Computed values

Calculations on SeZn (under uniaxial strain of -2.4% in the [001] direction, other dimensions fixed) with DFT (r2SCAN) yield a calculated energy gap of 2.00 eV. Experiment gives unstrained SeZn (zincblende, F-43m) a band gap of 2.67 eV. Calculations on GaBNP in P3m1 (+3% biaxial strain in the (0001) plane, other dimensions held) with HSE06@PBE yield a calculated energy gap of 1.11 eV. Calculations on AlAs2B in R3m with HSE06@PBE yield a calculated energy gap of 1.09 eV. Calculations on AlInN2 in P3m1 with PW91 yield a calculated energy gap of 1.00 eV. Experimentally, Al0.5In0.5N (alloy, wurtzite, P63mc) has an optical gap of 2.56 eV (film, sputtered on sapphire, degenerate n-type 10^20-10^21 cm-3, Burstein-Moss shifted).